At the HSE06 level, Ga_Si substitutional impurity at the Pt2Si(001)∥Si(001) interface (1.69×10¹⁴ per cm²) (remark: another sort of site lies lower; the contact is strongly strained; an idealized interface; the same calculation in r2SCAN failed its lab check) shows an energy on the substitutional site in the interior of Si relative to the main interface site of 0.94 eV, an energy change on moving the impurity from the main interface site to a substitutional site in the third atomic layer of Si of 0.43 eV, an energy change on moving the impurity from the main interface site to a substitutional site in the first silicon atomic layer of 0.25 eV, an impurity energy on the Si sublattice in the first atomic plane of Pt2Si, referenced to the principal interfacial site of 0.00 eV and a site energy when replacing silicon in the interior of Pt2Si, with the main interface site taken as zero of 0.60 eV.